Simulation summary

We ran r²SCAN on the calcium gold mercury antimonide Ca3Au2Hg2Sb4 [P-3m1] and found that its formation energy is -0.67 eV per atom.

When the rubidium lithium yttrium chloride RbLi2YCl6 [R-3] is calculated with SevenNet-l3i5 (machine-learned potential), the formation energy is -2.10 eV per atom.

When In2AlGa3Se6 [P-1] (P-1 order with 20% unlike pairs) is calculated with rev-vdW-DF2, the formation energy is -0.53 eV per atom.

When CaTl2MoWO8 [R3m] is calculated with GGA-PBEsol, the formation energy is -2.03 eV per atom.

We ran r²SCAN+rVV10 on Ca5S4Se [C2/m] (remark: doubtful: it includes the strain energy of another functional's geometry) and found that its formation energy is -2.48 eV per atom.

We ran mBEEF on P2-NaCoO2 [P63/mmc] and found that its formation energy is -1.70 eV per atom.

We ran AM05 on TiTaRu2Al4 [P4mm] (remark: doubtful: it includes the strain energy of another functional's geometry) and found that its formation energy is -0.33 eV per atom.

When Al4Bi2SeS [I-4m2] is calculated with HSE, the formation energy is -0.18 eV per atom.

When Ba4Pb3O10 [I4/mmm] is calculated with SOGGA11 (remark: doubtful: it includes the strain energy of another functional's geometry), the formation energy is -1.45 eV per atom.

When the zirconium titanium tin sulfide ZrTiSn2S8 [C2/m] is calculated with TM (remark: doubtful: it includes the strain energy of another functional's geometry), the formation energy is -0.98 eV per atom.

When intermetallic AgCu8 [P-31m] is calculated with LDA (remark: doubtful: it includes the strain energy of another functional's geometry), the formation energy is 0.06 eV per atom.

We ran r²SCAN on Sr2CdAsSb [Cmc2_1] (remark: doubtful: it includes the strain energy of another functional's geometry) and found that its formation energy is -1.09 eV per atom.